Simulation summary

* bare Ru(0001) surface, band of the C-C stretch of CH bonded to two C and Ru (mixed with the bend of CH bonded to two C and Ru; the highest in wavenumber of 3 such; 2 modes per cell) at the reacting site before the step C5H5* → C5H4* + H* (earlier: Cp is adsorbed alone), cell area 1.0 nm²: rev-vdW-DF2 mean bond distance of the stretching bonds 1.459 angstrom
* α-cristobalite SiO2(101) with 4.9 single silanols per nm², band of the antisymmetric C-H stretch of CH3 bonded to Si (6 modes per cell) at the reacting site after the step Hf-O-H* + SiMe3(NMe2) → Hf-O-SiMe3* + HNMe2 (earlier: HfCl4 binds at O-H and loses Cl as HCl, then H2O replaces the grafted group's Cl with OH, releasing HCl (three times)), 1.6 nm² cell: r²SCAN+rVV10 (remark: the product may have lower forms) mean bond distance of the stretching bonds 1.095 angstrom, bond-parallel Cartesian force constant k∥ between the two bonded atoms 30.0 eV/Å²
* hydroxylated monoclinic HfO2(-111) with terminal and bridging OH densities of 2.3 and 2.3 nm⁻² respectively, band of the O-H stretch of hydrogen-bonded OH bonded to two Hf (one mode per cell) at the reacting site before the step O-H* + GaEt3 → O-GaEt2* + C2H6, cell area 1.3 nm²: r²SCAN+rVV10 mean bond distance of the stretching bonds 0.997 angstrom, bond-parallel Cartesian force constant k∥ between the two bonded atoms 34.0 eV/Å², hydrogen-to-oxygen distance in the hydrogen bond 1.73 angstrom
* amorphous InGaZnO4 with 6.9 OH/nm², band of the O-H stretch of weakly hydrogen-bonded OH bonded to two Zn (one mode per cell) at the reacting site after the step O-H* + TiCl4 → O-TiCl3* + HCl, cell area 1.2 nm²: r²SCAN+rVV10 (remark: one small patch, and a learned potential made the glass; the product may have lower forms) mean bond distance of the stretching bonds 0.963 angstrom, bond-parallel Cartesian force constant k∥ between the two bonded atoms 49.1 eV/Å², hydrogen-to-chlorine distance in the hydrogen bond 2.53 angstrom
* a-Si3N4 surface (4.3 NH2 nm⁻², 4.3 NH nm⁻²), band of the Si-N stretch of NH2 bonded to Si (mixed with the motion of the slab's own bonds; the higher in wavenumber of 2 such; 2 modes per cell) at the reacting site after the step N-H* + SiMe3(NMe2) → N-SiMe3* + HNMe2, cell area 1.2 nm²: rev-vdW-DF2 (remark: one small patch, and a learned potential made the glass; the product may have lower forms) mean bond distance of the stretching bonds 1.734 angstrom
* bare Mo(110), band of the antisymmetric W-F stretch of F bonded to Mo and W (the lower in wavenumber of 2 such; one mode per cell) at the reacting site before the step WF4* → WF3* + F* (earlier: WF6 dissociates at its bond to F, then the fragment gives F to the face), 1.1 nm² cell: r²SCAN+rVV10 mean bond distance of the stretching bonds 1.981 angstrom, bond-parallel Cartesian force constant k∥ between the two bonded atoms 13.5 eV/Å²